Calculated properties

When Ru3PtO8 [Cmmm] is calculated with TPSS, the formation energy is -0.90 eV/atom. We ran PET-OMAD-S (machine-learned potential) on La3TeS2 [I4/mmm] and found that its bulk modulus is 59 GPa.